First-principles data

MoRu2Si3Zr3 [Cm]
functional: optB86b-vdW
density of states within about 0.4 eV of the Fermi level: 0.394 states/eV per atom

Hf3S5Te [P3m1], As incorporated on the S sublattice (As(S)) (site 3 of 5), 1 in 20
functional: rVV10
density of states within about 0.4 eV of the Fermi level: 0.208 states/eV per atom